{"formula": "atomic H adsorbed on Al-terminated θ-CuAl2(001) precovered with 13.7 H per nm²", "case": "periodic surface cell of 1.83 square nanometres", "xc": "rev-vdW-DF2", "remark": "the surface itself rearranges; may include a further rebuilding of the surface", "smallest bond length between H of the adsorbate and Cu of the surface [Å]": 1.59, "smallest bond length between H of the adsorbate and Al of the surface [Å]": 1.91}